- a-InGaZnO (In:Ga:Zn = 1:1:4), In atom (neighbours O at 2.17, 2.19, 2.22, 2.22, 2.35 and 2.54 Å; H at 2.13 Å; nearest metal Zn at 3.09 Å; 2.12 Å from the defect) at an O vacancy with one H 2.3 Å away (charge 0; as H on metal; the missing O was bonded to 1 In and 3 Zn; the metals nearest to the vacant site are Zn at 1.7 Å, Zn at 1.8 Å, Zn at 1.8 Å, In at 2.3 Å and Ga at 3.6 Å): HSE06 on r2SCAN geometries (remark: not checked against measurements; a learned potential made the glass; it may ionize in a larger cell; this method's Ga and In couplings were 30 to 70% too small in two measured radicals; the isotropic part lacks core polarization; this form is never the stable one in HSE06) isotropic ¹¹⁵In hyperfine coupling 119 MHz, principal ¹¹⁵In hyperfine value (smallest in size) 109 MHz, principal ¹¹⁵In hyperfine value (middle in size) 110 MHz, principal ¹¹⁵In hyperfine value (largest in size) 139 MHz
- amorphous InGaZnO4 with a low mass density of 4.75 g cm⁻³, In atom (neighbours O at 2.11, 2.13, 2.20, 2.24, 2.25 and 2.38 Å; nearest metal Ga at 3.04 Å; 3.68 Å from the defect) at interstitial H (charge 0; as a hydroxyl; nearest metals Ga at 2.4 Å, Zn at 2.6 Å, In at 2.7 Å, Ga at 3.2 Å and Zn at 3.2 Å): LAK on r2SCAN geometries (remark: not checked against measurements; a learned potential made the glass; it may ionize in a larger cell; the isotropic part lacks core polarization) isotropic ¹¹⁵In hyperfine coupling 192 MHz, principal ¹¹⁵In hyperfine value (smallest in size) 191 MHz, principal ¹¹⁵In hyperfine value (middle in size) 192 MHz, principal ¹¹⁵In hyperfine value (largest in size) 194 MHz
- amorphous indium-gallium oxide (1:5 In:Ga), In atom (neighbours O at 2.04, 2.09, 2.11, 2.13 and 2.24 Å; nearest metal Ga at 2.90 Å; 3.34 Å from the defect) at an O vacancy with one H 3.9 Å away (charge 0; as H on metal; the missing O was bonded to 1 In and 2 Ga; the metals nearest to the vacant site are Ga at 1.8 Å, In at 1.8 Å, Ga at 2.3 Å, In at 3.3 Å and Ga at 3.5 Å): LAK on r2SCAN geometries (remark: not checked against measurements; a learned potential made the glass; the isotropic part lacks core polarization; this form is never the stable one in HSE06) isotropic ¹¹⁵In hyperfine coupling -42.1 MHz, principal ¹¹⁵In hyperfine value (smallest in size) -41.2 MHz, principal ¹¹⁵In hyperfine value (middle in size) -41.7 MHz, principal ¹¹⁵In hyperfine value (largest in size) -43.5 MHz
- a-InGaZnO (In:Ga:Zn = 5:1:6), In atom (neighbours O at 2.05, 2.05 and 2.14 Å; nearest metal Zn at 3.34 Å; 1.96 Å from the defect) with the most spin in its sphere at an O vacancy with one H 2.7 Å away (charge 0; as H on metal; the missing O was bonded to 2 In and 2 Zn; the metals nearest to the vacant site are In at 2.0 Å, Zn at 2.0 Å, In at 2.2 Å, Zn at 2.7 Å and Ga at 3.6 Å): DFT-r2SCAN (remark: not checked against measurements; a learned potential made the glass; this method's Ga and In couplings were 30 to 70% too small in two measured radicals; the isotropic part lacks core polarization; this form is never the stable one in HSE06) isotropic ¹¹⁵In hyperfine coupling 4655 MHz, principal ¹¹⁵In hyperfine value (smallest in size) 4538 MHz, principal ¹¹⁵In hyperfine value (middle in size) 4541 MHz, principal ¹¹⁵In hyperfine value (largest in size) 4885 MHz
- a-InGaZnO (In:Ga:Zn = 1:2:1), In atom (neighbours O at 2.12, 2.12, 2.15 and 2.23 Å; H at 2.29 Å; nearest metal Ga at 3.10 Å; 2.07 Å from the defect) with the most spin in its sphere at an O vacancy holding one H (charge 0; as H on metal; the missing O was bonded to 2 In and 1 Ga; nearest metals Ga at 2.0 Å, In at 2.1 Å, In at 2.2 Å, In at 3.2 Å and Zn at 3.3 Å): HSE06 on r2SCAN geometries (remark: not checked against measurements; a learned potential made the glass; it may ionize in a larger cell; this method's Ga and In couplings were 30 to 70% too small in two measured radicals; the isotropic part lacks core polarization; this form is never the stable one in HSE06) isotropic ¹¹⁵In hyperfine coupling 3993 MHz, principal ¹¹⁵In hyperfine value (smallest in size) 3933 MHz, principal ¹¹⁵In hyperfine value (middle in size) 3938 MHz, principal ¹¹⁵In hyperfine value (largest in size) 4107 MHz